breakdown of Rh(CH₂CHCH₂)(CO)₂* into Rh(CH₂CHCH₂)(CO)* and CO* on an Rh(211) surface carrying a preadsorbed O layer of 7.5 atoms per nm² (1.07 nm² cell) was studied in optB88-vdW//rev-vdW-DF2 (remark: the same calculation in rev-vdW-DF2 missed its lab check on clean surfaces' barriers; the layer rearranges into a higher form than its reference, and a lower one may exist), where its activation energy from the adsorbed reactant equals 0.30 eV and its TS energy vs. gas-phase reactant equals -1.99 eV.
Within rev-vdW-DF2, CH₃CH₂OH* dissociation to CH₂CH₂OH* + H* on CH₂CHCH₂/Ir(111) with 2.9 CH₂CHCH₂ species/nm² (1.03 nm² cell) (remark: this method missed its lab check on clean surfaces' barriers) is found to have an activation energy from the adsorbed reactant of 0.84 eV and an ETS − E(separately adsorbed products) of 0.94 eV.
Within RPBE//rev-vdW-DF2, RuO₄* dissociation to RuO₃* + O* on CH₃/Ru(0001) with 5.9 CH₃ species/nm² (1.02 nm² cell) (remark: an adsorbed state may be short-lived; it may split as it lands; the top lies below the separated reactants or products) is found to have an activation energy from the adsorbed reactant of -0.07 eV.